Computed values

r²SCAN+SOC gives BaSrBi$_{2}$O$_{6}$ (P2$_{1}$) (remark: The undoped crystal's own electrons and holes change the coefficient by 10 μV/K or more up to 10¹⁸ per cm³ at 600 K and up to 10¹⁹ at 900 K, and the second set's often at heavier doping and lower temperature too. Those values, of which some even have their sign reversed, hang on the gap, and on giving electrons and holes the same relaxation time. r2SCAN usually makes a gap too narrow. HSE06 gives these bands a gap of 1.01 eV) a Seebeck coefficient S of the undoped material in its most conductive direction at 300 K of -406 uV/K, a thermoelectric power of the undoped crystal along its second-best conducting axis at 300 K of -30 uV/K and a thermoelectric power of the undoped crystal along its second-best conducting axis at 600 K of -17 uV/K.

DFT (r2SCAN) predicts that the 193Ir Mössbauer resonance in Nb$_{3}$Ru$_{3}$Ir$_{2}$ (Pmmm) has a quadrupolar splitting for Ir of 0.60 mm/s, an electric field gradient V$_{zz}$ at Ir of 3.59 ×10²¹ V/m² and an Ir-site field-gradient asymmetry parameter of 0.71.

r²SCAN with HSE06 band edges predicts that a Co substitutional on W (CoW) in beta-La$_{2}$WO$_{6}$ (P2$_{1}$2$_{1}$2$_{1}$) (Wyck. 4a, frac. coords. 0.05 0.73 0.82, most defect-favoring growth limit) (remark: further charges may be stable) has an E$_{f}$(q = -4, E$_{F}$ = E$_{VBM}$) of 12.07 eV.

r²SCAN+SOC gives AcSnRuO$_{6}$ (P-31c) an orbital moment of Ru with magnetisation in the [−0.15 0 1] direction of -0.019 μ_B, an orbital moment of O with magnetisation in the [−0.15 0 1] direction of 0.004 μ_B, an orbital moment of Ru with magnetisation in the [1 0 0.04] direction of -0.016 μ_B and an orbital moment of O with magnetisation in the [1 0 0.04] direction of 0.003 μ_B.